Si(100)-(2×1), with one H on each dimer atom, etch step (*Si)2(*SiH)SiF + HF(g) + H2O(g) → (*Si)2SiF2 + *SiH2 + H2O(g) (HF breaking the Si-Si dimer bond, with H2O as the proton's relay; doped with As; As in place of a subsurface Si, two bonds from the site), 1.18 nm² cell by r2SCAN+rVV10 (remark: a state is metallic, and so sensitive to the k-mesh; for very heavy doping, and the dopant's effect is uncertain by about 0.1 eV) -> d(Si–F) of the new bond in the product 1.60 Å, d(Si–H) of the new bond in the product 1.48 Å
a-SiO2 surface, OH coverage 4.1 nm⁻², etch step (*O)2SiF2 + HF(g) + HF(g) → (*O)SiF3 + *OH + HF(g) (HF breaking the Si-O back bond, with a second HF as the proton's relay; once the site has reacted with 1 HF), one Si at the site coordinated before the step to F at 1.57 and 1.58 Å and O at 1.59 and 1.61 Å, 1.45 nm² simulation cell by r2SCAN+rVV10 (remark: one patch of a glass that a learned potential made; one site of one small amorphous model; the surface is metastable, as it has a lower form) -> bond length of the newly formed Si–F bond in the product state 1.57 Å, bond length of the newly formed O–H bond in the product state 0.97 Å